Simulation summary

## amorphous InGaZnO_x (In/Ga/Zn molar ratio 1/3/2), Ga atom (bonded to 4 O; 3.22 Å from the defect) at an O vacancy (charge 0; the missing O was bonded to 2 In and 1 Ga; nearest metals In at 1.6 Å, Ga at 1.9 Å, In at 2.0 Å, Ga at 3.2 Å and Ga at 3.2 Å)
HSE06 on r2SCAN geometries results
remark: such values missed their lab check; a learned potential made the glass
quadrupole coupling C_Q of ⁷¹Ga: 23.6 MHz

## cleavage of the Si–Si bond in the Si cluster model Si(SiH3)2(OH)-SiH3 by HF in water, 3 added explicit waters, c(etchant) = 1 mol/L, along the associative path
DLPNO-CCSD(T)/CBS//B3LYP-D4 plus ωB97M-V/SMD solvation results
remark: this method missed its lab check; the change with temperature is unreliable
log10 of the Eyring rate per bond in s⁻¹ (80 °C, 1 mol/L of etchant): -4.2

## GaN(0001) with Ga on-top site coverages θ(NH2) = 0.75 and θ(NH3) = 0.25, band of the Ga-N stretch of NH3 bonded to Ga (3 modes per cell), 1.0 nm² supercell
r2SCAN+rVV10 results
remark: the slab has an unscreened polarization field
harmonic wavenumber (intensity-weighted mean): 475 cm-1
harmonic wavenumber with D in place of H: 442 cm-1

## alpha-BeO, substitutional B on the O site, dopant-favourable growth limit, (Δμ_B, Δμ_O) = (-0.16, -5.95) eV with respect to the elements
r2SCAN with HSE06 band edges results
remark: not checked against measurements
formation energy with Fermi level at valence band top (charge +2): -1.34 eV
formation energy with Fermi level at valence band top (charge 0): 6.59 eV
formation energy with Fermi level at valence band top (charge -1): 12.14 eV
formation energy with Fermi level in mid gap: 6.59 eV

## tetragonal (P42/nmc) ZrO2 with Y on 3.12% of the cation sites and Ta on 3.12% of the cation sites, stress-free, one quasi-random Zr30YTaO64 cell
DFT (r2SCAN) results
remark: not checked against measurements
mean optical permittivity: 5.06

## decomposition of the BH adsorbate to B and H adatoms on iridium (111)
r2SCAN+rVV10//rev-vdW-DF2 results
remark: not checked against measurements
reaction energy (each species adsorbed separately): 0.10 eV

## shorted FeCAP made of (111)-oriented Pca21 Hf0.5Zr0.5O2 and Ru(0001) electrodes, 6 cation planes thick, ordered alloy, hcp Ru strained to fit the film, abrupt single-domain model, polarization counted from cubic fluorite, with Al in place of all the outermost cations and 1/2 O removed for each outermost cation at its top interface, at the bottom electrode
RPBE on r2SCAN+rVV10 geometries results
remark: the same calculation in r2SCAN+rVV10 missed its lab check; includes any change in the interface's bonding
change in the electron barrier on polarization switching (pointing away from the electrode minus toward it): -0.16 eV

## C/Rh(111), C at 1.8 at./nm², strongest binding site
rev-vdW-DF2 results
remark: this method missed its lab check on pure metals
adsorption energy (C taken from gaseous CH4 minus 2 H2, negative if exothermic): 1.38 eV

## the reaction CH3CCCCH2* → CH3CC* + CH2C* on Al/Rh-terminated RhAl(110)
rev-vdW-DF2 results
remark: not checked against measurements
reaction energy (each species adsorbed separately): 0.27 eV

## β-Si3N4, H–H defect pair (H_i–H_i), global-minimum configuration found for each charge state
hybrid DFT (HSE06) results
remark: the pair may not be bound; not checked against measurements
relaxation volume (charge -2, Fermi level at the valence band top): 8.0 Å³
relaxation volume (charge -2, Fermi level at the conduction band bottom): 3.6 Å³
slope of the formation energy with tensile biaxial strain in the (001) plane (charge -2, Fermi level at the valence band top): -292 meV/%
slope of the formation energy with tensile strain under uniaxial stress along [100] (charge -2, Fermi level at the valence band top, minimum over orientations): -105 meV/%
slope of the formation energy with tensile strain under uniaxial stress along [100] (charge -2, Fermi level at the valence band top, maximum over orientations): -47 meV/%

## PdLaAs (P63/mmc, No. 194), at the r2SCAN equilibrium geometry
hybrid DFT (HSE06) results
remark: its Fermi surface is small, so slight doping could change this greatly
product ρλ of resistivity and mean free path (constant mean free path, along a): 135 ×10⁻¹⁶ Ω m²
product ρλ of resistivity and mean free path (constant mean free path, along c): 513 ×10⁻¹⁶ Ω m²
product ρλ of resistivity and mean free path (constant mean free path, from the conductivity's mean over directions): 178 ×10⁻¹⁶ Ω m²

## the gas-phase dissociative electron attachment e⁻ + SiH2(NMe2)2 → SiH(NMe2)2⁻ + H
ωB97M-V//ωB97X-D3(BJ) results
remark: not checked against measurements
thermochemical threshold energy at 0 K: 2.83 eV

## HF on pristine TiN(111) with an outermost Ti layer, intact molecule, surface coverage 1.08 nm^-2
rev-vdW-DF2 results
remark: at best metastable, as a reacted form is lower in r2SCAN+rVV10
shortest bond from adsorbate F to surface Ti: 2.19 Å

## TiSb2 (I4/mcm), r2SCAN structure
PBEsol + Boltzmann transport with a constant mean free path results
remark: the same calculation in r2SCAN missed its lab check
apparent carrier density from the size of the mean Hall coefficient at 295 K: 0.189 ×10²² cm⁻³
Hall mobility at 295 K per nm of mean free path: 4.64 cm²/(V s)

## alpha-Al2O3, F–H defect pair (F_O–H_i), charge -1, spin 1/2, about C1 symmetry, nucleus: Al with 6 O at 1.79 to 2.00 Å, 3.22 Å from the atom with the most spin
PBEsol on HSE06 geometries results
remark: this charge is never the stable one; the isotropic part lacks core polarization
isotropic ²⁷Al hyperfine coupling a: 64.8 MHz
axial ²⁷Al hyperfine coupling b (A∥ = a + 2b): 1.83 MHz

## gaseous HfCl4(AsH3), name: (arsine)tetrachlorohafnium
ωB97X-D3(BJ) results
largest Cl-Hf-Cl angle: 117 degrees